GdCu<sub>2</sub>Sn<sub>2</sub> intermetallic in #129 by r2SCAN => shortest Cu–Sn bond length 2.49 angstrom, shortest Gd–Sn bond length 3.31 angstrom
scandium telluride Sc<sub>3</sub>Te<sub>2</sub> in #62 by r2SCAN => shortest Sc–Te bond length 2.88 angstrom
TlAsI4 in C2/c by r2SCAN+rVV10 => shortest As–I bond length 2.76 angstrom, shortest Tl–I bond length 3.37 angstrom
K6H2ClF3 in C2/m by r2SCAN => shortest K–F bond length 2.63 angstrom, shortest K–H bond length 2.81 angstrom, shortest K–Cl bond length 2.98 angstrom
lanthanum magnesium rhodium silicide LaMgRhSi<sub>2</sub> in #119 by r2SCAN => minimum Si–Si interatomic distance 2.43 angstrom, shortest Mg–Si bond length 2.57 angstrom, shortest Rh–Si bond length 2.57 angstrom, shortest La–Si bond length 3.19 angstrom
Sr<sub>5</sub>Sn<sub>2</sub> intermetallic in #15 by r2SCAN => shortest Sr–Sn bond length 3.34 angstrom
SrAgAu<sub>4</sub> intermetallic in #216 by r2SCAN => minimum Au–Au interatomic distance 2.78 angstrom, shortest Ag–Au bond length 3.28 angstrom, shortest Sr–Au bond length 3.28 angstrom
rubidium lanthanum yttrium telluride Rb<sub>3</sub>LaY<sub>2</sub>Te<sub>6</sub> in #12 by r2SCAN+rVV10 => shortest Y–Te bond length 3.11 angstrom, shortest La–Te bond length 3.22 angstrom, shortest Rb–Te bond length 3.57 angstrom
strontium lanthanum telluride Sr<sub>5</sub>LaTe<sub>6</sub> in #12 by r2SCAN+rVV10 => shortest La–Te bond length 3.26 angstrom, shortest Sr–Te bond length 3.31 angstrom
lithium rhodium silicide LiRh<sub>2</sub>Si<sub>2</sub> in #127 by r2SCAN => shortest Rh–Si bond length 2.45 angstrom, shortest Li–Si bond length 2.68 angstrom
NASICON-type LiZr<sub>2</sub>(PO<sub>4</sub>)<sub>3</sub> in #167 by r2SCAN => shortest P–O bond length 1.53 angstrom, shortest Zr–O bond length 2.04 angstrom, shortest Li–O bond length 2.38 angstrom
thallium lead manganese chloride TlPbMnCl<sub>6</sub> in #1 by r2SCAN+U+rVV10 => shortest Mn–Cl bond length 2.28 angstrom, shortest Pb–Cl bond length 2.74 angstrom, shortest Tl–Cl bond length 3.11 angstrom